First-principles data

r²SCAN+U gives Fe3NbV2(PO4)6 [No. 146] an electrons per atom (filled shells, Fe 3d) of 5.6, a band centre from the valence band top (filled shells, Fe 3d) of -7.48 eV, an electrons per atom (filled shells, Nb 4d) of 2.5, a band centre from the valence band top (filled shells, Nb 4d) of -6.97 eV, an electrons per atom (filled shells, V 3d) of 3.4 and a band centre from the valence band top (filled shells, V 3d) of -0.87 eV.
r²SCAN+U predicts that Ti2OF5 [P3221] has an electrons per atom (filled shells, Ti 3d) of 1.9, a band centre from the valence band top (filled shells, Ti 3d) of -5.21 eV, an electrons per atom (filled shells, O 2p) of 4.7, a band centre from the valence band top (filled shells, O 2p) of -4.57 eV, an electrons per atom (filled shells, F 2p) of 5.6 and a band centre from the valence band top (filled shells, F 2p) of -6.46 eV.
DFT (r2SCAN) predicts that Cu3Au4Zn2 [No. 12] has an electrons per atom (filled shells, Cu 3d) of 9.8, a band centre from the Fermi level (filled shells, Cu 3d) of -2.73 eV, an electrons per atom (filled shells, Au 5d) of 9.8, a band centre from the Fermi level (filled shells, Au 5d) of -5.12 eV, an electrons per atom (filled shells, Zn 3d) of 10 and a band centre from the Fermi level (filled shells, Zn 3d) of -7.82 eV.
DFT (r2SCAN) predicts that Pb6In10S21 [No. 12] has an electrons per atom (filled shells, S 3p) of 4.7 and a band centre from the valence band top (filled shells, S 3p) of -2.34 eV.
r²SCAN+rVV10 predicts that Cs4LaAc3Te8 [No. 166] has an electrons per atom (filled shells, Cs 5p) of 6.0, a band centre from the valence band top (filled shells, Cs 5p) of -8.08 eV, an electrons per atom (filled shells, La 5d) of 1.7, an electrons per atom (filled shells, La 4f) of 0.2, a band centre from the valence band top (filled shells, La 4f) of -0.55 eV and an electrons per atom (filled shells, Ac 6d) of 1.8.
r²SCAN+U gives SrZnCo2F8 [No. 10] an electrons per atom (filled shells, Zn 3d) of 10, a band centre from the valence band top (filled shells, Zn 3d) of -4.06 eV, an electrons per atom (filled shells, Co 3d) of 7.1, a band centre from the valence band top (filled shells, Co 3d) of -2.15 eV, an electrons per atom (filled shells, F 2p) of 5.8 and a band centre from the valence band top (filled shells, F 2p) of -3.61 eV.
DFT (r2SCAN) gives BaNi2N4 [No. 65] an electrons per atom (filled shells, Ba 5p) of 6.0, a band centre from the Fermi level (filled shells, Ba 5p) of -14.32 eV, an electrons per atom (filled shells, Ni 3d) of 8.6, a band centre from the Fermi level (filled shells, Ni 3d) of -2.23 eV, an electrons per atom (filled shells, N 2p) of 3.3 and a band centre from the Fermi level (filled shells, N 2p) of -7.23 eV.
DFT (r2SCAN) gives La3Cu2Al3 [No. 63] an electrons per atom (filled shells, La 5d) of 2.3, a band centre from the Fermi level (filled shells, La 5d) of -1.81 eV, an electrons per atom (filled shells, La 4f) of 0.1, a band centre from the Fermi level (filled shells, La 4f) of -1.24 eV, an electrons per atom (filled shells, Cu 3d) of 9.7 and a band centre from the Fermi level (filled shells, Cu 3d) of -3.14 eV.
r²SCAN+rVV10 predicts that C10H7ClN4O7 [No. 2] has an electrons per atom (filled shells, N 2p) of 2.7, a band centre from the valence band top (filled shells, N 2p) of -5.65 eV, an electrons per atom (filled shells, Cl 3p) of 5.0 and a band centre from the valence band top (filled shells, Cl 3p) of -2.96 eV.
DFT (r2SCAN) predicts that Zr4Rh12P [Im-3m] has an electrons per atom (filled shells, Zr 4d) of 2.8, a band centre from the Fermi level (filled shells, Zr 4d) of -2.86 eV, an electrons per atom (filled shells, Rh 4d) of 8.2, a band centre from the Fermi level (filled shells, Rh 4d) of -2.79 eV, an electrons per atom (filled shells, P 3p) of 3.2 and a band centre from the Fermi level (filled shells, P 3p) of -6.33 eV.
DFT (r2SCAN) gives Pd4CuAg [P4/mmm] an electrons per atom (filled shells, Pd 4d) of 9.4, a band centre from the Fermi level (filled shells, Pd 4d) of -2.30 eV, an electrons per atom (filled shells, Cu 3d) of 9.8, a band centre from the Fermi level (filled shells, Cu 3d) of -2.03 eV, an electrons per atom (filled shells, Ag 4d) of 9.8 and a band centre from the Fermi level (filled shells, Ag 4d) of -4.25 eV.
r²SCAN+rVV10 gives C12H12N2O5S [P-1] an electrons per atom (filled shells, C 2p) of 2.7, a band centre from the valence band top (filled shells, C 2p) of -4.76 eV, an electrons per atom (filled shells, H 1s) of 0.6, a band centre from the valence band top (filled shells, H 1s) of -5.97 eV, an electrons per atom (filled shells, O 2p) of 4.9 and a band centre from the valence band top (filled shells, O 2p) of -3.24 eV.